Calculated properties

When Y4Sc2C3 (C2/m) is calculated with r²SCAN, the lowest optical phonon at the zone centre (negative if imaginary) is 123.2 cm⁻¹.